Simulation summary

We ran LDA + Kubo-Greenwood on PBEsol geometries on randomly distributed Si vacancies in PtSi (Pnma) (12.0 defects per 100 lattice sites, i.e. 24% of the Si sublattice, static lattice, directionally averaged) (remark: not checked against measurements; the perfect host distorts too; part may come from the host's own distortion; a cell changed shape, which a film might not allow) and found that its residual resistivity ρ0 is 157 μΩ·cm and its residual electrical resistivity normalized by defect concentration is 13 μΩ cm per % of sites. We ran LDA + Kubo-Greenwood on PBEsol geometries on aluminum atoms randomly occupying molybdenum lattice sites in Mo (Im-3m) (3.0 defects per 100 lattice sites, static lattice, directionally averaged) (remark: not checked against measurements) and found that its residual resistivity ρ0 is 17.4 μΩ·cm and its residual electrical resistivity normalized by defect concentration is 5.8 μΩ cm per % of sites. We ran r2SCAN + Kubo-Greenwood on PBEsol geometries on randomly located nitrogen interstitial defects (N_i) in Ir (Fm-3m) (12.0 defects per 100 lattice sites, static lattice, directionally averaged) (remark: not checked against measurements) and found that its residual resistivity ρ0 is 47.7 μΩ·cm and its residual electrical resistivity normalized by defect concentration is 4.0 μΩ cm per % of sites. We ran LDA + Kubo-Greenwood on PBEsol geometries on oxygen atoms randomly occupying nitrogen lattice sites in Ta2N (P-3m1) (3.0 defects per 100 lattice sites, i.e. 9% of the N sublattice, static lattice, directionally averaged) (remark: not checked against measurements; over 15% unsure, as the sampled cells differ; the extrapolation to zero broadening is over 20% unsure) and found that its residual resistivity ρ0 is 14.7 μΩ·cm and its residual electrical resistivity normalized by defect concentration is 4.9 μΩ cm per % of sites. When anti-site disordering in PdAl (P2_13) (long-range order parameter S = 0.75, with 1 fully ordered and 0 fully disordered, static lattice, directionally averaged) is calculated with LDA + Kubo-Greenwood on PBEsol geometries (remark: not checked against measurements), the residual resistivity ρ0 is 88.3 μΩ·cm. We ran PBEsol + Kubo-Greenwood on randomly placed interstitial O atoms in Al3Sc (Pm-3m) (12.0 per 100 lattice sites, atoms at rest, averaged over directions) (remark: not checked against measurements) and found that its residual resistivity ρ0 is 152 μΩ·cm and its residual electrical resistivity normalized by defect concentration is 13 μΩ cm per % of sites. When randomly placed Si atoms on Mo sites in MoSi2 (I4/mmm) (12.2 per 100 lattice sites, or 37% of the Mo sites, atoms at rest, averaged over directions) is calculated with PBEsol + Kubo-Greenwood (remark: not checked against measurements; the host has few or slow carriers, so it may be off severalfold; the lattice partly rebuilt itself on relaxing), the residual resistivity ρ0 is 199 μΩ·cm and the residual electrical resistivity normalized by defect concentration is 16 μΩ cm per % of sites. When silicon atoms randomly occupying hafnium lattice sites in HfN (Fm-3m) (5.8 defects per 100 lattice sites, i.e. 12% of the Hf sublattice, static lattice, directionally averaged) is calculated with r2SCAN + Kubo-Greenwood on PBEsol geometries (remark: not checked against measurements), the residual resistivity ρ0 is 60.0 μΩ·cm and the residual electrical resistivity normalized by defect concentration is 10 μΩ cm per % of sites. When amorphous-phase Ru60W15N25 (static configuration from a melt quench) is calculated with PBEsol + Kubo-Greenwood (remark: the same calculation in r2SCAN missed its lab check on glasses; a learned potential made the glass), the residual resistivity is 138 μΩ·cm. We ran LDA + Kubo-Greenwood on PBEsol geometries on randomly located carbon interstitial defects (C_i) in NiSi (Pnma) (12.0 for every 100 lattice sites, starting position chosen with an ML potential, no atomic motion, mean over directions) (remark: not checked against measurements; the interstitials may not be on their most stable site; another site could change it twofold or more; the lattice partly rebuilt itself on relaxing; a cell changed shape, which a film might not allow) and found that its residual resistivity ρ0 is 197 μΩ·cm and its residual electrical resistivity normalized by defect concentration is 16 μΩ cm per % of sites. When aluminum atoms randomly occupying molybdenum lattice sites in Mo3Al (Pm-3n) (3.1 defects per 100 lattice sites, i.e. 4% of the Mo sublattice, static lattice, directionally averaged) is calculated with LDA + Kubo-Greenwood on PBEsol geometries (remark: not checked against measurements), the residual resistivity ρ0 is 105 μΩ·cm and the residual electrical resistivity normalized by defect concentration is 34 μΩ cm per % of sites. When randomly distributed Si vacancies in CoSi2 (Fm-3m) (5.8 defects per 100 lattice sites, i.e. 9% of the Si sublattice, static lattice, directionally averaged) is calculated with LDA + Kubo-Greenwood on PBEsol geometries (remark: not checked against measurements), the residual resistivity ρ0 is 109 μΩ·cm and the residual electrical resistivity normalized by defect concentration is 19 μΩ cm per % of sites. When randomly placed Ti atoms on Ta sites in TaC (Fm-3m) (2.9 per 100 lattice sites, or 6% of the Ta sites, atoms at rest, averaged over directions) is calculated with PBEsol + Kubo-Greenwood (remark: not checked against measurements; the extrapolation to zero broadening is over 20% unsure), the residual resistivity ρ0 is 0.86 μΩ·cm and the residual electrical resistivity normalized by defect concentration is 0.30 μΩ cm per % of sites. When amorphous Ru45Ta30C25 (melt-quenched, atoms at rest) is calculated with PBEsol + Kubo-Greenwood (remark: the same calculation in r2SCAN missed its lab check on glasses; a learned potential made the glass), the residual resistivity is 176 μΩ·cm. We ran PBEsol + Kubo-Greenwood on randomly located oxygen interstitial defects (O_i) in ZrSi2 (Cmcm) (11.8 defects per 100 lattice sites, static lattice, directionally averaged) (remark: not checked against measurements) and found that its residual resistivity ρ0 is 162 μΩ·cm and its residual electrical resistivity normalized by defect concentration is 14 μΩ cm per % of sites. We ran r2SCAN + Kubo-Greenwood on PBEsol geometries on randomly distributed Si vacancies in Pd2Si (P-62m) (3.2 defects per 100 lattice sites, i.e. 10% of the Si sublattice, static lattice, directionally averaged) (remark: not checked against measurements; part may come from the host's own distortion; many defects may have changed form on relaxing) and found that its residual resistivity ρ0 is 65.6 μΩ·cm and its residual electrical resistivity normalized by defect concentration is 21 μΩ cm per % of sites. When boron atoms randomly occupying silicon lattice sites in NiSi2 (Fm-3m) (5.8 defects per 100 lattice sites, i.e. 9% of the Si sublattice, static lattice, directionally averaged) is calculated with PBEsol + Kubo-Greenwood (remark: not checked against measurements; over 15% unsure, as the sampled cells differ; the extrapolation to zero broadening is over 20% unsure), the residual resistivity ρ0 is 7.5 μΩ·cm and the residual electrical resistivity normalized by defect concentration is 1.3 μΩ cm per % of sites. We ran r2SCAN + Kubo-Greenwood on PBEsol geometries on randomly placed Ir atoms on Si sites in IrSi (Pnma) (6.0 per 100 lattice sites, or 12% of the Si sites, atoms at rest, averaged over directions) (remark: not checked against measurements; part may come from the host's own distortion; a cell changed shape, which a film might not allow) and found that its residual resistivity ρ0 is 227 μΩ·cm and its residual electrical resistivity normalized by defect concentration is 38 μΩ cm per % of sites. When randomly placed Lu vacancies in Al3Lu (Pm-3m) (5.8 per 100 lattice sites, or 23% of the Lu sites, atoms at rest, averaged over directions) is calculated with LDA + Kubo-Greenwood on PBEsol geometries (remark: not checked against measurements), the residual resistivity ρ0 is 55.1 μΩ·cm and the residual electrical resistivity normalized by defect concentration is 9.6 μΩ cm per % of sites. When randomly placed O atoms on N sites in TaN (Fm-3m) (5.8 per 100 lattice sites, or 12% of the N sites, atoms at rest, averaged over directions) is calculated with r2SCAN + Kubo-Greenwood on PBEsol geometries (remark: not checked against measurements; over 15% unsure, as the sampled cells differ; may be somewhat high, as the method gives the perfect crystal a resistivity too; the perfect host distorts too; part may come from the host's own distortion; many defects may have changed form on relaxing; a cell changed shape, which a film might not allow; not fully relaxed), the residual resistivity ρ0 is 93.1 μΩ·cm and the residual electrical resistivity normalized by defect concentration is 16 μΩ cm per % of sites. When randomly distributed Al vacancies in Al3Ti (I4/mmm) (3.1 point defects per 100 sites of the D0₂₂ lattice, corresponding to 4% of the aluminum sites, atomic motion neglected, mean over crystal directions) is calculated with LDA + Kubo-Greenwood on PBEsol geometries (remark: not checked against measurements), the residual resistivity ρ0 is 67.9 μΩ·cm and the residual electrical resistivity normalized by defect concentration is 22 μΩ cm per % of sites. We ran PBEsol + Kubo-Greenwood on randomly placed P atoms on Ti sites in Ti (P63/mmc) (3.1 per 100 lattice sites, atoms at rest, averaged over directions) (remark: not checked against measurements) and found that its residual resistivity ρ0 is 74.8 μΩ·cm and its residual electrical resistivity normalized by defect concentration is 24 μΩ cm per % of sites. We ran r2SCAN + Kubo-Greenwood on PBEsol geometries on silicon atoms randomly occupying tungsten lattice sites in W (Im-3m) (3.0 defects per 100 lattice sites, static lattice, directionally averaged) (remark: not checked against measurements; spin-orbit coupling, which is left out, would probably raise it) and found that its residual resistivity ρ0 is 26.3 μΩ·cm and its residual electrical resistivity normalized by defect concentration is 8.8 μΩ cm per % of sites. We ran PBEsol + Kubo-Greenwood on randomly placed interstitial O atoms in NiAl (Pm-3m) (6.1 per 100 lattice sites, atoms at rest, averaged over directions) (remark: not checked against measurements; not fully relaxed) and found that its residual resistivity ρ0 is 66.7 μΩ·cm and its residual electrical resistivity normalized by defect concentration is 11 μΩ cm per % of sites.